DFT results

- PtCu3Zn4 [No. 51], neutral zinc on the platinum site (Zn_Pt), relative to the pure elements, supercell of 32 atoms: PBEsol defect formation energy 1.08 eV
- CaNiGa4 [No. 51], neutral vacancy on the gallium sublattice (V_Ga) (next to 2 Ni), relative to the pure elements, supercell of 24 atoms: PET-OMat-S (machine-learned potential) defect formation energy 0.68 eV
- ordered SnS0.5Se0.5 [No. 160], neutral vacancy on the selenium sublattice (V_Se), relative to the pure elements, supercell of 28 atoms: r2SCAN+rVV10 defect formation energy 2.17 eV
- Ta2CrFe3 [No. 166], neutral tantalum on the chromium site (Ta_Cr), relative to the pure elements, supercell of 24 atoms: r2SCAN defect formation energy 0.29 eV